Computed values

At the DFT-r2SCAN level, YIrCuGe2 in No. 119 shows an absorption of a small sphere in water (400 to 700 nm) of 19 μm²/μm³ and an absorption of a small sphere in water (700 to 1350 nm) of 7.1 μm²/μm³. According to DFT-r2SCAN, Sc2Co3Rh in No. 194 has an absorption of a small sphere in water (400 to 700 nm) of 11 μm²/μm³ and an absorption of a small sphere in water (700 to 1350 nm) of 4.5 μm²/μm³. At the DFT-r2SCAN level, Ca4InBi in No. 123 shows an absorption of a small sphere in water (400 to 700 nm) of 15 μm²/μm³ and an absorption of a small sphere in water (700 to 1350 nm) of 4.3 μm²/μm³. According to DFT-r2SCAN, BaAg2Ga6 in No. 71 has an absorption of a small sphere in water (400 to 700 nm) of 11 μm²/μm³ and an absorption of a small sphere in water (700 to 1350 nm) of 4.7 μm²/μm³. At the DFT-r2SCAN level, NaPb3 in Pm-3m shows an absorption of a small sphere in water (400 to 700 nm) of 8.6 μm²/μm³ and an absorption of a small sphere in water (700 to 1350 nm) of 2.5 μm²/μm³. At the r2SCAN+rVV10 level, Ba2NiBiN in No. 123 shows an absorption of a small sphere in water (400 to 700 nm) of 19 μm²/μm³ and an absorption of a small sphere in water (700 to 1350 nm) of 4.0 μm²/μm³. At the DFT-r2SCAN level, Sr4Au3Sn in No. 25 shows an absorption of a small sphere in water (400 to 700 nm) of 31 μm²/μm³ and an absorption of a small sphere in water (700 to 1350 nm) of 9.0 μm²/μm³. At the DFT-r2SCAN level, ScCu6Zn6 in Immm shows an absorption of a small sphere in water (400 to 700 nm) of 21 μm²/μm³ and an absorption of a small sphere in water (700 to 1350 nm) of 2.5 μm²/μm³. At the r2SCAN+rVV10 level, Bi2SbTe in No. 166 shows an absorption of a small sphere in water (400 to 700 nm) of 4.7 μm²/μm³ and an absorption of a small sphere in water (700 to 1350 nm) of 1.5 μm²/μm³. According to DFT-r2SCAN, Nb3GaCN in No. 164 has an absorption of a small sphere in water (400 to 700 nm) of 13 μm²/μm³ and an absorption of a small sphere in water (700 to 1350 nm) of 3.8 μm²/μm³. At the DFT-r2SCAN level, MgNiIn3 in No. 11 shows an absorption of a small sphere in water (400 to 700 nm) of 12 μm²/μm³ and an absorption of a small sphere in water (700 to 1350 nm) of 3.1 μm²/μm³. According to DFT-r2SCAN, Pd5InAl4 in No. 123 has an absorption of a small sphere in water (400 to 700 nm) of 32 μm²/μm³ and an absorption of a small sphere in water (700 to 1350 nm) of 1.7 μm²/μm³. At the DFT-r2SCAN level, Zr8Ta in No. 139 shows an absorption of a small sphere in water (400 to 700 nm) of 16 μm²/μm³ and an absorption of a small sphere in water (700 to 1350 nm) of 4.8 μm²/μm³. At the DFT-r2SCAN level, YPt8P2 in No. 12 shows an absorption of a small sphere in water (400 to 700 nm) of 16 μm²/μm³ and an absorption of a small sphere in water (700 to 1350 nm) of 4.6 μm²/μm³. At the DFT-r2SCAN level, PdAg6Zn10 in No. 162 shows an absorption of a small sphere in water (400 to 700 nm) of 14 μm²/μm³ and an absorption of a small sphere in water (700 to 1350 nm) of 2.5 μm²/μm³. According to DFT-r2SCAN, Ca2InAl in No. 123 has an absorption of a small sphere in water (400 to 700 nm) of 20 μm²/μm³ and an absorption of a small sphere in water (700 to 1350 nm) of 7.1 μm²/μm³.